{"compound": "(010) TiO2-II surface", "system": "5.6 Å thin film", "experiment": "TiO2 (rutile, P42/mnm): mean surface energy 2.2 J/m² (calorimetry)", "method": "SCAN", "remark": "doubtful: it includes the strain energy of another functional's geometry", "surface formation energy [J m⁻²]": 1.14}
{"compound": "(11-20) rhombohedral Al4C3 surface", "space_group": "R-3m, no. 166", "system": "8.3 Å thin film", "method": "BLYP", "remark": "doubtful: it includes the strain energy of another functional's geometry", "surface formation energy [J m⁻²]": 1.63}